{"formula": "polar Pca2₁ phase of ZrO2 with 6.25 cat.% Y and compensating vacancies on 1.56% of O sites", "case": "(001) film, in-plane biaxial strain -3%, a single quasi-random Zr30Y2O63 configuration, best (lowest) unconstrained path found for reversing P in 32 f.u.", "xc": "HSE06 on r2SCAN+rVV10 geometries", "calculated band gap (at the transition state) [eV]": 5.0}
{"formula": "substitutional nitrogen impurity (N_O) in amorphous In-Ga-Zn-O of composition In:Ga:Zn = 10:1:1", "case": "Fermi level at the conduction band edge, reference states ½N2 and ½O2, oxygen site with original nearest neighbors Ga (1.86 Å) and In (2.18, 2.24, 2.28 Å)", "xc": "DD-PBE0", "remark": "a learned potential made the glass; not checked against measurements, and a related check on crystals missed; one site in one model", "formation energy at charge +1 [eV]": 5.81, "formation energy at charge -1 [eV]": 3.45}
{"formula": "an adlayer of atomic O on Si/Ti-terminated C54-TiSi2(131) (axes a < b < c)", "case": "1.11 nm² cell", "xc": "r2SCAN+rVV10//rev-vdW-DF2", "remark": "not checked against measurements; the surface itself rearranges", "mean formation energy per adsorbate at 8.1 per nm², against O2(g) [eV]": -4.14, "mean formation energy per adsorbate at 10.9 per nm², against O2(g) [eV]": -4.06}
{"formula": "glassy InGaZnO4", "case": "Ga atom (bonded to 4 O; 3.08 Å from the defect) at interstitial H (charge +1; as a hydroxyl; nearest metals Ga at 2.4 Å, Zn at 2.4 Å, Zn at 2.5 Å, Zn at 2.8 Å and Ga at 2.9 Å)", "xc": "LAK on r2SCAN geometries", "remark": "such values missed their lab check; a learned potential made the glass", "⁷¹Ga QCC (C_Q) [MHz]": 17.2}
{"formula": "Hf-O bond scission by aqueous OH⁻ in HfF3-OSi(OH)3 (a model cluster for Hf silicate)", "case": "hydrolysis in 1 M etchant with 3 extra explicit solvent waters", "xc": "ωB97M-V/SMD//B3LYP-D4", "remark": "this method missed its lab check; no saddle was found, so a constrained structure stands in for it; includes the metal's uptake of water; the metal may hold too few waters; forms with a further bridge, which can be much lower, were left out", "ΔG‡ (Hf–O cleavage, 25 °C, vs. separated reactants) [kJ mol⁻¹]": -85.6}
{"formula": "a single Rh adatom on Ni(111)", "xc": "RPBE", "remark": "the same calculation in r2SCAN+rVV10 missed its lab check on metal adatoms", "atomic adsorption energy with respect to the isolated atom (negative means binding) [eV]": -3.640}
{"formula": "clean Si(001)-2×1, strained by +1.5% in its plane", "case": "reaction Si2H6(g) → SiH3* + SiH3* (dissociative adsorption; the two halves go to the two atoms of one dimer) at whichever two nearby dimer atoms give the lowest path (bare Si and bare Si), 2.44 nm² cell", "xc": "r2SCAN+rVV10", "remark": "not checked against measurements", "pre-reaction adsorption energy, negative when bound [eV]": -0.57, "reaction energy ΔE, separated reactants → product [eV]": -2.61}
{"formula": "amorphous Al2O3 with 7.2 OH per nm²", "case": "reaction Mo(cht)(CO)3 → Mo(cht)(CO)2* + CO (Mo(cht)(CO)3 = tricarbonyl(cycloheptatriene)molybdenum) at a full inhibitor layer of ethanol (bound by EtOH + OH* → C2H5O* + H2O; 5.4 per nm²), 1.11 nm² cell, gas at 10 Pa", "xc": "transition-state theory on optB88-vdW//r2SCAN+rVV10", "remark": "not checked against measurements; from a constrained structure, not a true saddle; one patch of a glass that a learned potential made; the slab has a lower form; with estimated vibrations", "log10 of the forward rate constant from the adsorbed state (s⁻¹) at 250 °C": -40.2}
{"formula": "3C-silicon carbide", "sg": "F-43m", "case": "Mn_Si, most stable geometry for each charge state", "xc": "hybrid DFT (HSE06)", "remark": "not checked against measurements", "ΔV_rel (q = -1, EF = EV) [Å^3]": 5.0, "relaxation volume at charge -1, Fermi level at the bottom of the conduction band [Å^3]": 5.4, "lowest (most negative or least positive) strain derivative of the formation energy among defect orientations, (001) biaxial tension, charge state -1, Fermi level at the valence band maximum [meV/%]": -178, "maximum dE_f/dε over defect orientations for biaxial tensile strain in the (001) plane, q = -1, EF at the VBM [meV/%]": -56, "strain sensitivity of the defect formation energy under [110] uniaxial tensile stress, signed minimum over orientations (q = -1, Fermi level at VBM) [meV/%]": -94, "upper limit over orientations of the formation energy vs. tensile strain slope, uniaxial stress along [110], charge -1, Fermi energy at the valence band edge [meV/%]": -30}
{"formula": "bare (111)-oriented copper surface", "case": "surface Cu atom (bonded to 9 Cu, and to Si of the adsorbate; level with the adsorbate-free surface's top heavy atom; one of 2 alike) beside reacted SiH2I2 (split into H2ISi (on Cu) and I (on Cu)), adsorbed at a surface density of 1.14 × 10¹⁴ per cm²", "xc": "RPBE ΔSCF on r2SCAN+rVV10 geometries", "remark": "its lab check passed, but had no case like this; other products may be lower", "binding energy of the Cu 2p3/2 photoemission line (zero at the Fermi level, calibrated using one measured line) [eV]": 932.81, "Cu 2p3/2 binding energy shift relative to the substrate peak [eV]": 0.00}
{"formula": "amorphous In-Zn oxide (In:Zn = 1:2)", "case": "O atom (neighbours Zn at 2.04 Å (which has 4 O), In at 2.11 Å (5 O), In at 2.19 Å (5 O), In at 2.33 Å (6 O)), defect-free, quenched sample 2", "xc": "DFT (r2SCAN)", "remark": "not checked against measurements; a learned potential made the glass", "initial-state O 1s core-level binding energy shift relative to the O average in the defect-free film [eV]": 0.11}
{"formula": "thermal ALD of Mo3Si on Si-terminated Mo3Si(110) from Mo(C6H6)2, then SiH3Cl", "case": "doses: 10 Pa for 2 s then 100 Pa for 10 s, with 5 s purges", "xc": "a mean-field microkinetic model on rev-vdW-DF2 (worse than guessing on published processes)", "remark": "this model missed its lab check; the model has no sink for the precursor's carbon, so any that stays limits growth; no growth of Mo3Si, with solid SiC favoured; that may be false, as this functional puts deposition too far uphill", "net Mo growth per cycle at 300 °C [atoms/nm²]": 0.00, "net Si growth per cycle at 300 °C [atoms/nm²]": 0.00, "net Mo growth per cycle at 400 °C [atoms/nm²]": 0.00, "net Si growth per cycle at 400 °C [atoms/nm²]": 0.00}